Simulation summary

r2SCAN gives the (100) surface plane of silver tetrafluoroaurate (AgAuF₄) (I4/mcm) (outermost layer 2 F, subsurface AgAu, from the bulk band edges) an ionisation energy of 7.2 eV.
HSE06 predicts that the (001) surface of Fe2Se3S (Pm) (ending in Se over Fe and S, from the bulk band edges) has an ionisation energy of 5.3 eV.
HSE06 gives the (010) surface of La5MnOs3O16 (P-1) (ending in O over O, O, La, LaOs, La, O, O, 2 O, O, 2 O and Os, from the bulk band edges) an ionisation energy of 4.6 eV.
r2SCAN gives the (010) surface of Al4SiO8 (C2/m) (ending in Al4SiO8 over Al4SiO8, from the bulk band edges) an ionisation energy of 6.6 eV.
r2SCAN gives the (001) NbP₂S₈ surface (P-4n2) (outermost layer S, subsurface 2 S, P and S, from the bulk band edges) an ionisation energy of 5.8 eV.
HSE06 gives the (101) surface of Ti3Ni4Sb4 (I-42m) (ending in Ni over TiSb and Ni, from the bulk band edges) an ionisation energy of 4.6 eV.
HSE06 gives the (001) surface of AgPtTeO6 (C2/c) (ending in 3 O over PtTe, from the bulk band edges) an ionisation energy of 9.1 eV.
HSE06 predicts that the (10-1) surface of Sr6Bi2PN (P21/c) (ending in Sr over Sr and Sr, from the bulk band edges) has an ionisation energy of 2.4 eV.
r2SCAN gives the (011) surface of NaLiCO3 (P1) (ending in Na over Na and O, from the bulk band edges) an ionisation energy of 4.9 eV.
r2SCAN+rVV10 gives the (001) surface of MnSb2Te4 (C2/m) (ending in Te over Sb, Te and Mn, from the bulk band edges) an ionisation energy of 4.8 eV.
HSE06 gives the (001) C₂₀H₂₈N₄NiO₁₄ surface (P-1) (outermost layer H, subsurface H (out of CHO), HN (out of H₂N), H (out of H₂N), C, CO (out of CHO), H, H and C, from the bulk band edges) an ionisation energy of 5.4 eV.
r2SCAN predicts that the (10-10) beta-triberyllium dinitride surface (outermost layer Be₂N, subsurface Be₂N₂, from the bulk band edges) has an ionisation energy of 5.2 eV.
r2SCAN+rVV10 predicts that the (001) surface of β-GeS2 (P21/c) (ending in 3 S over 2 S, from the bulk band edges) has an ionisation energy of 6.7 eV.
As measured, SiC (phase not stated) has an ionisation energy of 6.5 eV (approximate value). HSE06 gives the (01-12) surface of 51R-SiC (R3m) (ending in half a plane of Si2C2 over Si2C2 and Si3C3, from the bulk band edges) an ionisation energy of 6.1 eV.
When GaTe (C2/m) is measured, the ionisation energy is 4.95 eV. r2SCAN+rVV10 predicts that the (0001) epsilon-gallium monotelluride surface (outermost layer Te, subsurface Ga, from the bulk band edges) has an ionisation energy of 4.7 eV.
HSE06 gives the (100) surface of Ca6GeO8 (Fm-3m) (ending in Ca2GeO4 over O, from the bulk band edges) an ionisation energy of 5.7 eV.
HSE06 gives the (211) Zr₃SnO₈ surface (P-43m) (outermost layer a half layer of O, subsurface O, ZrSnO (out of ZrSnO₂) and 2 Zr, from the bulk band edges) an ionisation energy of 8.7 eV.
HSE06 gives the (111) surface of thenardite (Na2SO4) (Fddd) (ending in Na over O, from the bulk band edges) an ionisation energy of 6.3 eV.
r2SCAN+rVV10 gives the (10-1) PbSe₃ surface (P2₁/m) (outermost layer Se, subsurface Se and Pb, from the bulk band edges) an ionisation energy of 4.9 eV.
r2SCAN+U gives the (010) surface of beta-Ni2As2O7 (C2/m) (ending in Ni over 2 O, from the bulk band edges) an ionisation energy of 7.8 eV.
HSE06 gives the (11-1) CuGaTeSe surface (Cc) (outermost layer Cu, subsurface Se, from the bulk band edges) an ionisation energy of 5.5 eV.
HSE06 predicts that the (110) surface plane of barium yttrium niobate (Ba₂YNbO₆) (Fm-3m) (outermost layer 2 O, subsurface Ba₂YNbO₂, from the bulk band edges) has an ionisation energy of 6.6 eV.
HSE06 predicts that the (010) surface of SrCa4Se5 (C2/m) (ending in SrCa4Se5 over SrCa4Se5, from the bulk band edges) has an ionisation energy of 5.3 eV.
HSE06 predicts that the (100) olivine-type Mg₂SiSe₄ surface (outermost layer Mg, subsurface 2 Se, from the bulk band edges) has an ionisation energy of 7.0 eV.
HSE06 gives the (110) Ba₂Al₂S₅ surface (C2/c) (outermost layer BaAl, subsurface 2 S, from the bulk band edges) an ionisation energy of 5.1 eV.
HSE06 predicts that the (110) InGeSbO₆ surface (P4₂nm) (outermost layer 2 O, subsurface O, from the bulk band edges) has an ionisation energy of 9.0 eV.
r2SCAN+rVV10 gives the (011) C₅H₆O₆U surface (P2₁/c) (outermost layer a half layer of O, subsurface H, from the bulk band edges) an ionisation energy of 7.8 eV.
HSE06 gives the (100) surface plane of podlesnoite (BaCa₂(CO₃)₂F₂) (outermost layer BaF₂, subsurface CaO, from the bulk band edges) an ionisation energy of 6.4 eV.
r2SCAN+U gives the (001) Fe(BF₄)F surface (C2/c) (outermost layer a half layer of Fe, subsurface F, from the bulk band edges) an ionisation energy of 6.8 eV.
HSE06 gives the (100) Ag₂HgGeTe₂Se₂ surface (C2) (outermost layer Ag, subsurface Te, from the bulk band edges) an ionisation energy of 5.1 eV.
r2SCAN+rVV10 predicts that the (102) BiCuSe₂ surface (Pnma) (outermost layer Se, subsurface 2 Cu, from the bulk band edges) has an ionisation energy of 4.9 eV.
r2SCAN+rVV10 gives the (10-1) C₂₄H₂₈B₂CaN₁₆O₂ surface (P-1) (outermost layer H, subsurface H and HN, from the bulk band edges) an ionisation energy of 6.0 eV.